Computed values

[HISS] α-Al2O3, Cl_O defect, spin state with total moment 1 μB for defect charge 0 and 0 μB for defect charge -1 (remark: one charge is never the lowest (negative U); such values missed their lab check): vertical photoionization energy (electron release from charge -1) = 3.41 eV, vertical emission energy if radiative (hole capture at charge -1) = 6.04 eV
[HSE06] zinc-blende GaAs in F-43m, Si on As's site next to a vacancy of Ga, net spin 0 μB at charge -2 and 1 μB at charge -3 (remark: the pair isn't bound at some charges; such energies were too low in their lab check): vertical photoionization energy (electron release from charge -3) = 0.34 eV, vertical emission energy if radiative (hole capture at charge -3) = 1.01 eV, vertical photoionization energy (hole release from charge -2) = 1.32 eV